Simulation summary

When rock-salt CrN [Fm-3m] is calculated with r²SCAN (remark: not the ground state), the net spin moment is 1.47 μB/atom.